Computed values

* ZnIn2SnSb4 [I-42m, tetragonal]: r2SCAN+rVV10 bulk modulus 48 GPa
* Sr2Sn(1 1 2) slab [Pnma, orthorhombic]: r2SCAN surface energy 0.63 J/m²
* RuIn2 [P4/mmm, tetragonal]: r2SCAN magnetic moment 0.00 μB per atom
* Tl3HoS3 [P21/m], (101) surface: r2SCAN+rVV10 surface energy 0.27 J/m²
* ordered AgGa0.5Al0.5S2 [I-4, tetragonal]: AFQMC on cohesion (with the RPA's size correction) cohesive energy by AFQMC 3.844 eV per atom, share of the cohesive energy that comes from correlation 40 %
* Ti6BeBi2 [P-62m, hexagonal]: r2SCAN (remark: the magnetic order is undecided) largest atomic moment 0.21 μB, magnetisation 0.00 T, size of the spin polarisation at Fermi level 0.00 %, lead of parallel spins over the best other order -1 meV per magnetic atom
* Al2Te2Se [Imm2, orthorhombic]: r2SCAN+rVV10, at 300 K with vibrations volume at 300 K with vibrations by r2SCAN 30.07 Å³ per atom
* SrAg4Sb2 [R-3m, rhombohedral]: derived from VASP (r2SCAN) and from the RPA on the volume (on r2SCAN's orbitals) shrinkage by the RPA 3.2 %
* CaZrGeO5 [P-1, triclinic]: HSE06 magnetic moment 0.00 μB per atom
* MnAlB [C2/m, monoclinic]: PBEsol+DMFT at 600 K with a fixed double counting magnetic ions' share of the states at the poorer edge of the gap by DMFT, taken as 0 if there is no gap or a wide band sets it 0.00 %, mean lasting moment of the Mn atoms by DMFT 0.23 μB
* A15 Ti3Au(2 1 1) slab: r2SCAN work function 3.73 eV
* Rb2LiTlF6 [Fm-3m, cubic]: r2SCAN density 5.38 g/cm³, energy above competing phases -1 meV/atom, cohesive energy 3.74 eV/atom
* Zr3GeO8 [I-42m, tetragonal]: HSE06 computed band gap 5.73 eV
* GeO [P212121]: AFQMC on cohesion (against r2SCAN) correction by AFQMC to the cohesive energy 0.03 eV per atom
* Ni2GeP [Pbcm, orthorhombic]: r2SCAN magnetic moment 0.00 μB per atom
* langasite-type Ba3Ga3NbSi2O14: the RPA on formation and cohesion (on r2SCAN's orbitals) cohesive energy by the RPA 5.67 eV per atom, formation energy by the RPA -2.90 eV per atom
* YIn3N4 [Cm, monoclinic]: HSE06 computed band gap 1.31 eV
* BaSiSe3(2 0 -1) slab [C2/m, monoclinic]: r2SCAN+rVV10 surface energy 0.36 J/m²
* LiCrSnO4 [Imma, orthorhombic]: HSE06 largest atomic moment 2.48 μB, magnetisation 0.00 T, lead of parallel spins over the best other order -10 meV per magnetic atom
* ordered MgTe0.2Se0.8 [I-4m2, tetragonal]: HSE06 computed least direct gap 2.98 eV
* Mg3V2O8 [Cmce, orthorhombic]: HSE06 computed band gap 4.96 eV; vs expt.: optical gap 3.85 eV (fundamental absorption boundary, optical absorption)
* Cr3B4 [Immm, orthorhombic]: r2SCAN largest atomic moment 1.48 μB, magnetisation 0.00 T, size of the spin polarisation at Fermi level 0.00 %, lead of parallel spins over the best other order -28 meV per magnetic atom
* CuAl2-type Fe2B(1 0 1) slab: r2SCAN work function 4.13 eV; vs expt.: Fe2B (I4/mcm): work function 3.3 eV
* PaV3O6 [R3, rhombohedral]: r2SCAN+rVV10 density 6.98 g/cm³, energy above competing phases 49 meV/atom, cohesive energy 6.82 eV/atom